According to r2SCAN+D3(BJ), C2H6Cd in P21/c, monoclinic has a ΔE_f of -0.05 eV atom⁻¹.
According to OFR2, AlB4CrMn2 in Pmmm, orthorhombic (remark: doubtful: it includes the strain energy of another functional's geometry) has a ΔE_f of -0.41 eV atom⁻¹.
At the DFT-HSE06 level, ordered CdS0.5Se0.5 in R-3m, rhombohedral shows a ΔE_f of -0.60 eV atom⁻¹.
According to N12, vacancy-ordered double perovskite Cs2I6Te has a ΔE_f of -0.81 eV atom⁻¹.
According to TPSS, Ba3IrO6 in Fm-3m (remark: doubtful: it includes the strain energy of another functional's geometry) has a ΔE_f of -1.98 eV atom⁻¹.
At the r2SCAN+rVV10 level, AgMoP2S6 in P2/c, monoclinic shows a ΔE_f of -0.46 eV atom⁻¹.
At the optB88-vdW level, AgBr4Ca in I4/mcm, tetragonal shows a ΔE_f of -1.50 eV atom⁻¹.
At the DFT-PBEsol level, AlBi2O6Ru in R-3, rhombohedral shows a ΔE_f of -1.54 eV atom⁻¹.
At the DFT (LDA) level, Ag2BeSSnTe3 in P1, triclinic shows a ΔE_f of -0.22 eV atom⁻¹.
According to DFT-r2SCAN, Br6CsKU in F-43m, cubic has a ΔE_f of -1.94 eV atom⁻¹.
At the DFT (LDA) level, Pb5GeO8 in P-1 (remark: doubtful: it includes the strain energy of another functional's geometry) shows a ΔE_f of -1.43 eV atom⁻¹.
According to DFT-PBEsol, B6Sb in R-3m has a ΔE_f of 0.03 eV atom⁻¹.
At the DFT-PBEsol level, ordered BaZn0.5Mg0.5 in Imm2, orthorhombic shows a ΔE_f of -0.07 eV atom⁻¹.
At the DFT-HSE06 level, ordered Mg0.25Cd0.75Te in Pc, monoclinic shows a ΔE_f of -0.70 eV atom⁻¹.
According to DFT-r2SCAN, Ga2AlSb2As in C2221 has a ΔE_f of -0.32 eV atom⁻¹.
According to DFT-HSE06, AsCaZn in C2/m, monoclinic has a ΔE_f of -0.85 eV atom⁻¹.
At the DFT-HSE06 level, ordered GaAs0.8Sb0.2 in R-3m, rhombohedral (remark: doubtful: it includes the strain energy of another functional's geometry) shows a ΔE_f of -0.03 eV atom⁻¹.
At the DFT-r2SCAN level, La3Pb4 in Immm shows a ΔE_f of -0.65 eV atom⁻¹. When La3Pb4 (phase not stated) is measured, the formation enthalpy is -0.6635 eV/atom (direct isoperibol calorimetry).
According to SevenNet-0 (machine-learned potential), FeAg7 in I4/mmm has a ΔE_f of 0.17 eV atom⁻¹.
At the MACE-MPA-0 (machine-learned potential) level, VAu2Ag6 in C2/m (remark: not the ground state) shows a ΔE_f of 0.07 eV atom⁻¹.
According to r2SCAN+rVV10, HgInO in Cmme, orthorhombic (remark: doubtful: it includes the strain energy of another functional's geometry) has a ΔE_f of -0.21 eV atom⁻¹.
According to DFT-PBEsol, FeMn2Pd6 in Fmmm, orthorhombic (remark: not the ground state) has a ΔE_f of -0.09 eV atom⁻¹.
According to rVV10, Mo2Sn2Te10V in P-3m1, trigonal has a ΔE_f of -0.01 eV atom⁻¹.
At the PET-OMAD-S (machine-learned potential) level, ordered Sn0.5Ge0.5Pb2 in P3m1, trigonal shows a ΔE_f of 0.26 eV atom⁻¹.
At the SCAN+rVV10 level, KLiS2Zn in I-4m2, tetragonal shows a ΔE_f of -1.35 eV atom⁻¹.
According to DFT-HSE06, Hf2NbSe3Te3 in P3m1, trigonal (remark: doubtful: it includes the strain energy of another functional's geometry) has a ΔE_f of -1.05 eV atom⁻¹.
According to DFT-r2SCAN, Mg2Pt3Sc2 in R-3m, rhombohedral has a ΔE_f of -1.08 eV atom⁻¹.
At the DFT-r2SCAN level, Cr2N5Nb2Ta in Imm2, orthorhombic (remark: doubtful: it includes the strain energy of another functional's geometry) shows a ΔE_f of -0.98 eV atom⁻¹.
At the PET-OMat-S (machine-learned potential) level, CoCuAl in P3m1 shows a ΔE_f of 0.01 eV atom⁻¹.
At the rev-vdW-DF2 level, SnZr3S4Se4 in P3m1 shows a ΔE_f of -1.22 eV atom⁻¹.
According to DFT (LDA), C4Ge2Pb3Sn3 in Pmm2, orthorhombic (remark: doubtful: it includes the strain energy of another functional's geometry) has a ΔE_f of 1.00 eV atom⁻¹.
According to optPBE-vdW, Hf3Co3Cu4 in P3m1 (remark: doubtful: it includes the strain energy of another functional's geometry) has a ΔE_f of 0.31 eV atom⁻¹.